DFT results

Within r2SCAN, Ca1 La1 Ni2 Si4 in Amm2 (under 2 GPa pressure) is found to have a longest Si–X distance (X = first-shell neighbor) of 2.411 angstrom and a ΔV/V_0 of -1.804 %.
Within PBEsol, ordered Al0.75Ga0.25N in P-43m is found to have a highest Γ-point phonon frequency of the simulation cell of 702.6 cm^-1 and a ΔH_mix relative to AlN (F-43m) and GaN (F-43m) of 0.700 meV per atom.
ordered GaAs0.25Sb0.75 in I-42m was studied in r2SCAN, where its ΔH_f equals -0.3 eV per atom.
Co3Cd2B2 in Cmmm was studied in PBEsol (remark: without LO-TO splitting), where its ω_max(Γ) equals 834 cm^-1.
Within WC, ordered Mg0.5Zn0.5Cl2 in I-4 (remark: doubtful: it relaxed to a cell whose proportions differ from the given one's by over 8%) is found to have an average volume per atom of 24 Å^3/atom.
Within r2SCAN, Hg3 Mg3 S5 Te1 in P3m1 (lattice parameters set to Cd3Mg3S5Te values) (remark: without LO-TO splitting) is found to have an ω_max(Γ) of 382 cm^-1.
Within HSE06, ordered Sr0.25Ca0.75RuP in I4mm is found to have a ΔH_f of -1.0 eV per atom.
Ba1 Mg1 Pt4 in F-43m was studied in r2SCAN, where its ΔH_f equals -0.6 eV per atom.
Br1 H1 Na2 O1 in P21/m was studied in MN12-SX, where its calculated band gap equals 4.7 eV.
Within HISS+SOC, C1 Ge3 Pb3 Sn1 in P3m1 is found to have an average volume per atom of 26 Å^3/atom.
Within optB88-vdW, Hf1 Ir2 Sc1 in Cmmm is found to have an average volume per atom of 17 Å^3/atom.
Within AM05, Ni10SnSi in C2/m (remark: doubtful: it includes the strain energy of another functional's geometry) is found to have a ΔH_mix relative to Ni5Sn (Cmmm) and Ni5Si (Cmmm) of 23.32 meV per atom.
Within SevenNet-0 (machine-learned potential), F1 O4 Rb3 Se1 in P-43m (remark: without LO-TO splitting) is found to have an ω_max(Γ) of 802 cm^-1.
Within r2SCAN+D3(BJ)-ATM, Mg1 S3 Se3 Zn5 in P3m1 (remark: doubtful: it includes the strain energy of another functional's geometry) is found to have a ΔH_f of -1.0 eV per atom.
ordered Sn0.2Ge0.4Si0.4 in R3m was studied in PBEsol, where its density of states within about 0.2 eV of the Fermi energy equals 0.032 states/eV per atom, its polycrystalline shear modulus in the Voigt-Reuss-Hill approximation equals 44.26 GPa, its Young's modulus E in the Hill approximation equals 109.1 GPa, its elastic stiffness coefficient c11 equals 130.6 GPa, its elastic stiffness coefficient c12 equals 38.43 GPa and its elastic stiffness coefficient c13 equals 32.45 GPa.
Within PBEsol, Pb3S2Se in P-3m1 is found to have an elastic stiffness coefficient c33 of 82.74 GPa, an elastic stiffness coefficient c44 of 49.74 GPa, a ν_VRH of 0.267, a longitudinal wave velocity of the polycrystalline aggregate of 3.549 km/s, a transverse sound velocity v_t of the polycrystalline aggregate of 2.002 km/s and a Debye temperature from elastic constants of 222.2 K.